Crystal & Space group & Case & Method & Result \\
\hline
alpha-quartz silica & - & zirconium substituting for silicon & DD-RSH-CAM & minimum Zr–O interatomic distance in charge state +2 1.85 Å; off-centre displacement of the Zr atom at charge +2 1.64 Å; minimum Zr–O interatomic distance in charge state +1 1.87 Å; off-centre displacement of the Zr atom at charge +1 1.30 Å; minimum Zr–O interatomic distance in charge state 0 1.91 Å; off-centre displacement of the Zr atom at charge 0 0.20 Å \\
quartz-type germanium dioxide & - & zirconium substituting for germanium & DD-RSH-CAM & minimum Zr–O interatomic distance in charge state +2 1.85 Å; off-centre displacement of the Zr atom at charge +2 1.45 Å; minimum Zr–O interatomic distance in charge state +1 1.89 Å; off-centre displacement of the Zr atom at charge +1 0.85 Å; minimum Zr–O interatomic distance in charge state 0 1.92 Å; off-centre displacement of the Zr atom at charge 0 0.12 Å \\
wurtzite beryllium oxide & - & zirconium substituting for beryllium & r2SCAN meta-GGA & minimum Zr–O interatomic distance in charge state +2 1.93 Å; off-centre displacement of the Zr atom at charge +2 0.12 Å; minimum Zr–O interatomic distance in charge state +1 1.96 Å; off-centre displacement of the Zr atom at charge +1 0.20 Å; minimum Zr–O interatomic distance in charge state 0 2.04 Å; off-centre displacement of the Zr atom at charge 0 0.26 Å \\
romarchite (tin monoxide) & - & zirconium substituting for tin & DD-RSH-CAM & minimum Zr–O interatomic distance in charge state +2 2.02 Å; off-centre displacement of the Zr atom at charge +2 0.16 Å; minimum Zr–O interatomic distance in charge state +1 2.04 Å; off-centre displacement of the Zr atom at charge +1 0.24 Å \\
ferroelectric lithium tantalate & R3c & zirconium substituting for lithium & HSE06 hybrid DFT & minimum Zr–O interatomic distance in charge state +3 2.03 Å; off-centre displacement of the Zr atom at charge +3 0.05 Å; minimum Zr–O interatomic distance in charge state +1 2.10 Å; off-centre displacement of the Zr atom at charge +1 0.27 Å \\